formula & symmetry & theory & bulk modulus B [GPa] \\
\hline
HfRhPdAu & Pmmm, #47 & DFT-r2SCAN & 206 \\
Zr6MnCu & I4/mmm, #139 & DFT-r2SCAN & 95 \\
KCrV2O7 & P2/c & r²SCAN+U & 72 \\
BiAlRhO6 & P-31c & DFT-r2SCAN & 150 \\
LaPtSi3 & I4mm & DFT-r2SCAN & 124 \\
FeCoNiPt & Pmmm, #47 & DFT-r2SCAN & 212 \\
ScMgGaAl & Pmmm, #47 & DFT-r2SCAN & 75 \\
Ir4Al & I4/m, #87 & DFT-r2SCAN & 310 \\
Ba3SrCa2S6 & C2/m, #12 & r²SCAN+rVV10 & 52 \\
V8Pt & I4/mmm, #139 & DFT-r2SCAN & 213 \\
Zr2VTe4 & C2/m, #12 & r²SCAN+rVV10 & 57 \\
AgCuGaF6 & C2/c, #15 & DFT-r2SCAN & 52 \\
LaYGe2 & Pmc2_1, #26 & DFT-r2SCAN & 76 \\
YSnO2N & P6_3cm, #185 & DFT-r2SCAN & 171 \\
LiAl(PO4)(OH) & P-1 & DFT-r2SCAN & 116 \\
Ni6PdO8 & Fm-3m & r²SCAN+U & 180 \\